Simulation summary

When Sc5AlN6 (space group P31m) is calculated with PET-OMAD-S (machine-learned potential), the shear modulus (Hill average) is 74.42 GPa, the Young's modulus (Hill average) is 193.9 GPa, the elastic constant C11 is 240.7 GPa, the elastic constant C12 is 167.8 GPa, the elastic constant C13 is 92.18 GPa and the elastic constant C33 is 292.1 GPa.
When Cs2LiGaCl6 (space group P4/mmm) is calculated with PET-OMat-S (machine-learned potential), the shear modulus (Hill average) is 10.94 GPa, the Young's modulus (Hill average) is 27.22 GPa, the elastic constant C11 is 40.72 GPa, the elastic constant C12 is 15.01 GPa, the elastic constant C13 is 10.71 GPa and the elastic constant C33 is 18.66 GPa.